Computed values

| Compound | Space group | Case | Functional | Result |
|---|---|---|---|---|
| WSSe | P-6m2 | biaxially strained by -2.4% in the (0001) plane, cell otherwise fixed | PBE+D3(BJ) | elastic strain energy 20.17 meV atom⁻¹; average in-plane stress (σ_xx + σ_yy)/2 (tensile > 0) -7.337 GPa |
| NaLiSiH6 | F-43m | ε_[111] = +0.5%, uniaxial | PBEsol+D3(BJ) | elastic strain energy -0.075 meV atom⁻¹; uniaxial normal stress (compression negative) 0.289 GPa |
| La2Mn2I | P-6m2 | +3% [1-100]/[0001] shear strain | PET-OMAD-S (machine-learned potential) | elastic strain energy 2.205 meV atom⁻¹; shearing stress 1.003 GPa |
| LiInTe2 | R3m | biaxially strained by +1% in the (0001) plane | DFT (PBEsol) | elastic strain energy 1.022 meV atom⁻¹; average in-plane stress (σ_xx + σ_yy)/2 (tensile > 0) 0.595 GPa |
| LaIr3GeSi | P6/mmm | biaxially strained by -4.5% in the (0001) plane | PET-OMat-S (machine-learned potential) | elastic strain energy 82.64 meV atom⁻¹; average in-plane stress (σ_xx + σ_yy)/2 (tensile > 0) -18.37 GPa |
| Li2FeP2S6 | P312 | biaxially strained by +1.5% in the (0001) plane, cell otherwise fixed | MACE-MPA-0 (machine-learned potential) | elastic strain energy 2.700 meV atom⁻¹; average in-plane stress (σ_xx + σ_yy)/2 (tensile > 0) 1.473 GPa |
| Ta2Se8I | I422 | biaxially strained by +0.8% in the (001) plane | PET-OMat-S (machine-learned potential) | elastic strain energy 0.354 meV atom⁻¹; average in-plane stress (σ_xx + σ_yy)/2 (tensile > 0) 0.244 GPa |
| RuNiAl3 | I4mm | biaxially strained by +2% in the (110) plane | SevenNet-l3i5 (machine-learned potential) | elastic strain energy 7.283 meV atom⁻¹; average in-plane stress (σ_xx + σ_yy)/2 (tensile > 0) 4.284 GPa |